Calculated properties

Q: What does PBE give for a sheet of ZrPtS2Se2 (remark: doubtful)?
A: The IP is 5.61 eV.